When FeScF6 in R-3 is calculated with DFT-LDA, the largest local spin magnetic moment μ_spin is 4.139 μ_B. When Pd4In3GaSn4 in P-43m is calculated with r2SCAN meta-GGA, the DOS near EF (about ±0.4 eV) is 0.361 states/eV per atom, the highest Gamma-point phonon wavenumber of the calculated cell is 176.3 cm-1 and the E_mix (ref. PdInSn and PdGaSn, both F-43m) is 5.417 meV/atom. We ran r2SCAN meta-GGA on BaGaAs in P3m1 (keeping the BaGaSb lattice) and found that its mean nearest-neighbour distance is 3.018 Å and its ⟨d⟩ from the As site to its 3 NNs is 2.822 Å. When CsRb2KH4 in P4/mmm (biaxially strained by -3% in the (001) plane) is calculated with DFT (PBEsol) (remark: without LO-TO splitting), the highest optical phonon frequency at Γ is 711 cm-1. When SrCaTi2N4 in P4mm is calculated with vdW-DF2, the second-order elastic constant C13 is 70.38 GPa, the second-order elastic constant C33 is 188.3 GPa, the second-order elastic constant C44 is 42.71 GPa and the ν (Hill average) is 0.361. When WPd3 in P63/mmc is calculated with MACE-MPA-0 (machine-learned potential), the frequency of the lowest Γ-point optical mode (negative values denote imaginary frequencies) is 75.26 cm-1. We ran DFT (PBEsol) on Ta4WRu3 in P4/mmm and found that its DOS near EF (about ±0.2 eV) is 0.905 states/eV per atom, its Hill shear modulus is 69.81 GPa, its Young's modulus E in the Hill approximation is 192.8 GPa, its second-order elastic constant C11 is 326.5 GPa, its second-order elastic constant C12 is 283.1 GPa and its second-order elastic constant C13 is 197.7 GPa. When Ta3Ru in Fm-3m is calculated with DFT (PBEsol) (remark: without LO-TO splitting), the highest optical phonon frequency at Γ is 190 cm-1.